LDA run on rutile vanadium dioxide(1 0 0), 6.8 Å film finished: surface energy σ = 1.09 J/m²
PBE+D3(BJ) run on indium monotelluride(0 1 0) [C2/m], 8.9 Å film (remark: doubtful: it includes the strain energy of another functional's geometry) finished: surface energy σ = 0.44 J/m²
GGA-PBEsol run on B2 YIr [Pm-3m], (110) surface, 4.8 Å film finished: surface energy σ = 1.41 J/m²
EAM (force field) run on AgCuAl(1 0 0) [I4mm], 14.2 Å film finished: surface energy σ = 1.27 J/m²